Computed values

r2SCAN+rVV10 gives HfCl4 adsorbed on a full inhibitor layer of (dimethylamino)trimethylsilane (bound by SiMe3(NMe2) → SiC3H9* + C2H6N*; 1.2 per nm²), less one molecule per cell, on W(110), with half a layer of O in threefold hollows (2×1) (1.70 nm² cell) a shortest distance from the molecule's Cl to the surface's W of 2.56 Å, a shortest distance from the molecule's Hf to the surface's O of 2.10 Å, a height of the precursor's Hf above the undisturbed layer's top heavy atom of -1.1 Å and a net Bader charge of the adsorbed molecule of -0.12 e.